Calculated properties

Calculations on MoN (P63/mmc, #194) (-1.2% (11-20) biaxial strain) with DFT-PBEsol yield an electronic density of states near the Fermi level (within about 0.2 eV) of 0.374 states/eV per atom, a total energy per atom referenced to zero strain of 7.293 meV/atom and an average in-plane normal stress (+ tensile, − compressive) of -9.922 GPa.
With DFT-PBEsol, we obtain for L12 Pt3Cd (-0.8% (001) biaxial strain) an electronic density of states near the Fermi level (within about 0.2 eV) of 0.892 states/eV per atom, a mean Fermi speed of 4.421 10⁵ m/s, a total energy per atom referenced to zero strain of 1.257 meV/atom and an average in-plane normal stress (+ tensile, − compressive) of -1.674 GPa.
Calculations on Er2SbO2 (I4/mmm, #139) with DFT-PBEsol (remark: doubtful) yield an electronic density of states near the Fermi level (within about 0.2 eV) of 2.212 states/eV per atom.
Calculations on Cu3Al (I4/mmm, #139) with DFT (LDA) yield an electronic density of states near the Fermi level (within about 0.2 eV) of 0.307 states/eV per atom and a mean Fermi speed of 9.673 10⁵ m/s.
With HSEsol, we obtain for Ba2Cu2In (Immm, #71) an electronic density of states near the Fermi level (within about 0.2 eV) of 0.582 states/eV per atom.
Calculations on ZnCdO2 (P4/mmm) (+3.6% uniaxial strain along [001]) with vdW-DF2 yield an electronic density of states near the Fermi level (within about 0.2 eV) of 0.095 states/eV per atom, a total energy per atom referenced to zero strain of 3.973 meV/atom and a uniaxial stress (tension positive) of 2.793 GPa.
Calculations on AgAl5 (C2/m, #12) with hybrid DFT (HSE06) yield an electronic density of states near the Fermi level (within about 0.2 eV) of 0.358 states/eV per atom.
Calculations on FeNi4 (Immm, #71) (+1.5% (100) biaxial strain) with DFT (r2SCAN) yield an electronic density of states near the Fermi level (within about 0.2 eV) of 0.922 states/eV per atom, a spin polarisation near the Fermi level of -69.32 %, a maximum spin magnetic moment on a single atom of 3.073 Bohr magnetons, a total energy per atom referenced to zero strain of 6.151 meV/atom and an average in-plane normal stress (+ tensile, − compressive) of 5.986 GPa.
Calculations on Mn2GaGe (I4mm, #107) with DFT-PBEsol yield an electronic density of states near the Fermi level (within about 0.2 eV) of 0.621 states/eV per atom, a mean Fermi speed of 1.985 10⁵ m/s, a spin polarisation near the Fermi level of 4.70 %, a modulus of rigidity (Hill average) of 105.4 GPa, a Hill-averaged Young's modulus of 260.9 GPa and a stiffness matrix element C11 of 310.4 GPa.
With r2SCAN+D3(BJ), we obtain for TaVPt6 (Cmmm) (+2.4% biaxial strain in the (001) plane, other dimensions held) an electronic density of states near the Fermi level (within about 0.2 eV) of 0.582 states/eV per atom, a spin polarisation near the Fermi level of 30.41 %, a maximum spin magnetic moment on a single atom of 1.615 Bohr magnetons, a total energy per atom referenced to zero strain of 33.09 meV/atom and an average in-plane normal stress (+ tensile, − compressive) of 13.77 GPa.
With DFT (LDA), we obtain for NbPtS2Se2 (P-3m1, #164) an electronic density of states near the Fermi level (within about 0.2 eV) of 0.510 states/eV per atom.
Calculations on TiTaNbIr (F-43m, #216) with PBEsol+SOC yield an electronic density of states near the Fermi level (within about 0.2 eV) of 0.742 states/eV per atom and a mean Fermi speed of 3.609 10⁵ m/s.
Calculations on WHfS4 (P-6m2) with r2SCAN+rVV10 yield an electronic density of states near the Fermi level (within about 0.2 eV) of 0.201 states/eV per atom.
With vdW-DF3-opt2, we obtain for Zr3MoSi2 (Fmm2, #42) an electronic density of states near the Fermi level (within about 0.2 eV) of 0.639 states/eV per atom.
Calculations on Si3C (R-3m, #166) with rVV10 yield an electronic density of states near the Fermi level (within about 0.2 eV) of 0.196 states/eV per atom.
Calculations on TiW2Ir (P42/mmc, #131) with TASK yield an electronic density of states near the Fermi level (within about 0.2 eV) of 0.810 states/eV per atom.
With WC, we obtain for ScAuC2 (Amm2, #38) an electronic density of states near the Fermi level (within about 0.2 eV) of 0.377 states/eV per atom and a mean Fermi speed of 4.282 10⁵ m/s.
With r2SCAN-L, we obtain for ZnAgSb (P4/nmm, #129) an electronic density of states near the Fermi level (within about 0.2 eV) of 0.341 states/eV per atom.
With BEEF-vdW, we obtain for FrNiH (Cmcm, #63) an electronic density of states near the Fermi level (within about 0.2 eV) of 0.525 states/eV per atom, a modulus of rigidity (Hill average) of 6.08 GPa, a Hill-averaged Young's modulus of 16.06 GPa, a Hill-averaged Poisson ratio of 0.321, a longitudinal acoustic velocity (polycrystalline average) of 1.970 km s⁻¹ and a speed of sound (shear waves, polycrystal) of 1.012 km s⁻¹.
Calculations on VHfCN (I41md, #109) with optB88-vdW yield an electronic density of states near the Fermi level (within about 0.2 eV) of 0.554 states/eV per atom.
With DFT-PBEsol, we obtain for Ti3Fe2Ga (P4/mmm, #123) an electronic density of states near the Fermi level (within about 0.2 eV) of 0.675 states/eV per atom, a modulus of rigidity (Hill average) of 72.28 GPa, a Hill-averaged Young's modulus of 190.1 GPa, a stiffness matrix element C11 of 303.2 GPa, a stiffness matrix element C12 of 82.18 GPa and a stiffness matrix element C13 of 145.3 GPa.
Calculations on NiCu (Amm2, #38) with DFT (r2SCAN) yield an electronic density of states near the Fermi level (within about 0.2 eV) of 0.939 states/eV per atom, a spin polarisation near the Fermi level of -61.69 %, a maximum spin magnetic moment on a single atom of 0.522 Bohr magnetons, a direction-averaged Drude plasma frequency of 4.871 eV and an orientation-averaged ρλ product of 9.656 10⁻¹⁶ Ω m².
Calculations on LaIr3Zn2 (P6/mmm, #191) with vdW-DF-cx yield an electronic density of states near the Fermi level (within about 0.2 eV) of 0.761 states/eV per atom.
Calculations on Pt2CuAs (Fm-3m, #225) with r2SCAN-L yield an electronic density of states near the Fermi level (within about 0.2 eV) of 0.662 states/eV per atom and a mean Fermi speed of 4.802 10⁵ m/s.